Computed values

With PBEsol ΔSCF on HSE06 geometries, we obtain for a Ge atom (bonded to 2 Si at 2.38 to 2.39 Å and 2 Ge at 2.42 to 2.44 Å; 3.8 Å from the defect's centre; 2.1 Å into the Si0.5Ge0.5 from the interface) at a Ge vacancy (charge 0; 4.9 Å into the Si0.5Ge0.5 from the interface) in a stack of heteroepitaxial Si0.5Ge0.5 on Si(001) constrained to the substrate's in-plane lattice constant (remark: atoms' shifts narrowly missed their lab check; one small model of the interface) a ΔEB(Ge 2p) relative to the same atom in the defect-free system of -0.10 eV, an initial-state contribution to the Ge 2p core-level shift relative to the same atom without the defect of -0.04 eV and a final-state contribution to the Ge 2p core-level shift relative to the same atom without the defect of -0.06 eV.
Calculations on a Ge atom (bonded to 2 O at 1.76 to 1.98 Å and 2 Ge at 2.42 to 2.45 Å; 2.4 Å from the defect's centre; 1.0 Å into the Ge from the interface) at interstitial H (charge +1; 1.0 Å into the amorphous GeO2 from the interface) in a stack of GeO2-on-germanium system with (001) substrate orientation with r²SCAN ΔSCF on HSE06 geometries (remark: atoms' shifts narrowly missed their lab check; one small model of the interface) yield a ΔEB(Ge 2p) relative to the same atom in the defect-free system of 0.65 eV.